Calculated properties

clean (110)-oriented RuAl surface, surface Ru atom (bonded to 6 Al and 4 Ru, and to 2 C of the adsorbate; 0.1 Å above the adsorbate-free surface's top heavy atom; one of 2 alike) beside intact adsorbed benzotriazole, adsorption density 1.00 nm⁻² by r²SCAN ΔSCF on r²SCAN+rVV10 geometries (remark: its lab check passed, but had no case like this) → Ru 3d5/2 CLS relative to the substrate component 0.27 eV, initial-state component of the Ru 3d5/2 binding energy shift with respect to the substrate line 0.22 eV, relaxation contribution to the Ru 3d5/2 chemical shift with respect to the substrate peak 0.05 eV